DFT results

Within DD-RSH-CAM, a Re(In) center in wurtzite indium nitride in P6_3mc is found to have a nearest-neighbor Re-N distance (charge state +4) of 1.81 Å and a Re displacement from the ideal lattice site, charge state +4 of 0.01 Å.